[transition-state theory on r2SCAN+rVV10] amorphous HfO₂ with 6.7 OH/nm², reaction [C4H10O3Si]H* + Hf(NMe2)4 → [C4H10O3Si]Hf(NMe2)3* + HNMe2 (Hf(NMe2)4 = tetrakis(dimethylamido)hafnium) at a full inhibitor layer of butyltrihydroxysilane (bound by Si(nBu)(OH)3 + OH* → SiC4H11O3* + H2O; 4.2 per nm²), less one molecule per cell,, in-plane cell area 1.19 nm², pressure of the gas 10 Pa (remark: not checked against measurements; one patch of a glass that a learned potential made; the reference layer relaxed to a lower form; with estimated vibrations): Arrhenius activation energy of the surface reaction starting from the adsorbed state at 250 °C = 0.09 eV, log10 of the forward prefactor in s⁻¹ at 250 °C, with the adsorbed state as the initial state = 10.4, log10 of the first-order rate constant for reaction of the adsorbed species, in s⁻¹, at 250 °C = 9.5, log10(k_−1/s⁻¹) for the reverse step at 250 °C = 6.9, base-10 logarithm of the reactive sticking coefficient, 250 °C = -1.2